An In atom (bonded to 5 O; 3.63 Å from the defect) at interstitial H (charge -1; as H on metal; nearest metals Zn at 1.7 Å, Zn at 1.8 Å, Ga at 3.3 Å, In at 3.5 Å and In at 3.6 Å) in amorphous InGaZnO4 of low density (5.24 g/cm³) was studied in r2SCAN (remark: such values missed their lab check, which had only other elements; a learned potential made the glass; usually not the lowest form at this charge; includes a lasting rearrangement of the glass), where its ¹¹⁵In C_Q equals -338 MHz and its quadrupolar asymmetry parameter η_Q equals 0.29.